According to DFT (PBE), the N_{C} defect in cubic diamond (C) (6.25% N doping) has a theoretical widest gap near the Fermi level of 2.488 eV and a theoretical gap between filled and empty levels of 0.000 eV. As measured, undoped C (diamond, Fd-3m) has a band gap of 5.5 eV (300 K).
According to DFT (PBEsol), the (110) surface of TiFe [Pm-3m] (8.2 Å film) has a work function of 4.61 eV.
At the DFT (PBEsol) level, hexagonal CW shows a density of states within about 0.4 eV of the Fermi level of 0.164 states/eV per atom.
According to HSE06@PBE, the MgPbS2 (010) surface [Pmmn, No. 59] (8.5-Å-thick slab) has an electron affinity of 2.97 eV.